{"formula": "CHCHCCHCCH* → CHCCHCCH* + CH* on Ir(100)", "xc": "RPBE//rev-vdW-DF2", "E_a from the adsorbed reactant [eV]": 1.08}
{"formula": "bond-breaking step CH3CH(CH3)OH* → CH3CH(CH2)OH* + H* on chlorine-precovered ruthenium (0001), 5.9 Cl nm⁻²", "case": "lateral cell area: 1.02 nm²", "xc": "optB88-vdW//rev-vdW-DF2", "remark": "the same calculation in rev-vdW-DF2 missed its lab check on clean surfaces' barriers", "E_a from the adsorbed reactant [eV]": 0.86, "TS energy shift, covered minus clean surface, gas-referenced [eV]": -0.04}
{"formula": "elementary step Mo(CH2CHCHCH2)3* → Mo(CH2CHCHCH2)2* + CH2CHCHCH2* on Mo(110) in the presence of 1.7 preadsorbed CH2CHCHCH2 per nm²", "case": "lateral cell area: 1.75 nm²", "xc": "RPBE//rev-vdW-DF2", "remark": "the barrier may be far too high, as the path may not begin at the reactant's lowest pose; a lower path, on which other bonds change too, may exist; only an estimate, as no saddle converged", "E_a from the adsorbed reactant [eV]": 1.61}